Calculated properties

DFT (r2SCAN) gives cubic TaAg$_{3}$S$_{4}$ (P$\bar{4}$3m) a formation energy of -0.5 eV/atom. hybrid DFT (HSE06) gives TaNbO4 (C2/m) a calculated least direct gap of 1.15 eV and a calculated band gap with spin-orbit coupling of 0.84 eV. the study of a defect (r2SCAN+rVV10, against HSE06's band edges) gives the H$_{i}$ defect in tetragonal GeSi$_{8}$C$_{9}$ (I$\bar{4}$m2) a formation energy of interstitial H⁺ at the valence-band top of 1.24 eV and a defect's formation energy in mid-gap, under the growth that favours it of 2.37 eV. DFT (r2SCAN) predicts that triclinic Pt$_{10}$As$_{3}$Te$_{17}$ (P$\bar{1}$) (no spin) has a density of 9.67 g/cm³, a cohesive energy of 3.87 eV/atom and a states at Fermi level of 0.23 per eV per atom. DFT (r2SCAN) gives rhombohedral Ga$_{2}$MgTe$_{4}$ (R3) a formation energy of -0.6 eV/atom. DFT (r2SCAN) predicts that cubic SnIn$_{3}$Cu$_{4}$Zr$_{4}$ (P$\bar{4}$3m) has a density of 7.55 g/cm³, an energy above competing phases of 22 meV/atom, a cohesive energy of 4.42 eV/atom and a states at Fermi level of 0.25 per eV per atom. RPBE predicts that the (11-20) surface of Ti3S4 (P63/m) (slab: large) has an adsorption energy of Cl by RPBE of -1.52 eV, an adsorption energy of OH by RPBE of -1.36 eV and an adsorption energy of Cl less that of OH by RPBE of -0.16 eV. derived from the study of a defect (r2SCAN, against HSE06's band edges), and from the study of self-trapping (r2SCAN, with the carrier's self-interaction removed) predicts that AcVO4 (P21/c) has a cost of replacing a hole by a proton of -1.85 eV.